Q: What does SCAN0 give for O<sub>6</sub>SbScZn<sub>2</sub> (R3)?
A: The computed max. energy gap near E<sub>F</sub> is 5.583 eV and the computed E<sub>gap</sub> (HOMO-LUMO) is 5.583 eV.

Q: What does PBEsol give for the (11-20) surface of Mn2AuC (R-3m) (4.3 Å film)?
A: The mean nearest-neighbour distance is 2.100 Å, the film thickness (nucleus to nucleus) is 2.833 Å and the minimum nearest-neighbour distance is 1.876 Å.

Q: What does PBEsol give for AlRh<sub>5</sub>(101) surface (P4/mmm) (10.6-Å-thick slab)?
A: The vacuum work function is 4.7 eV.

Task: estimate the r2SCAN result for the Zn<sub>Co</sub> defect in CoNi<sub>4</sub>Pd<sub>3</sub> (C2/m) (1 out of 4).
Answer: substitution energy E<sub>sub</sub> -0.7 eV

Q: What does SevenNet-0 (machine-learned potential) give for the Va<sub>Mo</sub>[0] defect (next to 6 N) in CMo<sub>2</sub>N<sub>3</sub>Ta<sub>2</sub> (P3m1) (32-atom host supercell, chemical potentials taken from the elemental phases)?
A: The E<sub>f</sub> is 0.9 eV.

Task: estimate the MACE-MPA-0 (machine-learned potential) result for the As<sub>P</sub> defect (9-fold site) in Mn<sub>3</sub>P<sub>4</sub>Ru<sub>3</sub>Zn (P-6m2) (1 out of 12).
Answer: substitution energy E<sub>sub</sub> 1.1 eV

Q: What does HSE06 give for a thin film exposing the (100) face of AlSi<sub>2</sub>Zr<sub>2</sub> (~8 Å thick, indexed on the ordered crystal's axes, outermost Al replaced by Ga)?
A: The vacuum work function is 4.2 eV.

Task: estimate the PBEsol result for AlBN<sub>2</sub> (P3m1).
Answer: atomic volume 8 A^3/atom

Q: What does HISS give for ordered In<sub>0.75</sub>Ga<sub>0.25</sub>Te(11-20) surface (R-3m) (10.7-Å-thick slab)?
A: The near-Fermi-level density of states (DOS, window half-width ≈ 0.2 eV) is 0.107 states/eV per atom.

Task: estimate the PET-OMat-S (machine-learned potential) result for Cl<sub>6</sub>Cs<sub>2</sub>NaTi (Fm-3m).
Answer: longitudinal sound velocity v<sub>l</sub> (polycrystalline) 3.343 km s⁻¹, aggregate shear-wave velocity V<sub>S</sub> 1.885 km s⁻¹ and Debye temperature from elastic constants 202.2 K

Q: What does r2SCAN give for a sheet of LaFI2?
A: The electron affinity is 3.7 eV.

Q: What does HSE12s give for the Ta<sub>Nb</sub> defect (6-fold site) in ordered NbWS<sub>3.5</sub>Te<sub>0.5</sub> (Cm) (1 out of 8)?
A: The near-Fermi-level density of states (DOS, window half-width ≈ 0.4 eV) is 0.379 states/eV per atom.